Simulation summary

ordered TaSe0.75S1.25 (space group P3m1), in the unit cell of Pd4Se3S5
functional: r2SCAN+D3(BJ)
density of states N(E) averaged over approximately E_F ± 0.4 eV: 0.602 states/eV per atom